Simulation summary

According to r2SCAN+rVV10, defect chalcopyrite cadmium gallium telluride has a shear modulus of 18 GPa and a Young's modulus of 46 GPa.